Computed values

LAK gives cubic nickel nitride Ni4N (P-43m) (biaxial ε∥ = +2%, (001) plane) a calculated band gap of 0.00 eV.